First-principles data

We ran r²SCAN+rVV10 shifted to the HSE06 gap on NH4BeCl3 (P1) and found that its direct absorption onset at α = 1 μm⁻¹ is 6.87 eV, its calculated absorption onset energy minus bandgap is 0.20 eV, its direct absorption onset at α = 10 μm⁻¹ is 7.80 eV, its α at 589 nm (direct transitions only) is 0.00 per μm and its ideal solar cell efficiency for a 0.5 μm thick absorber with direct absorption only is 0.0 %.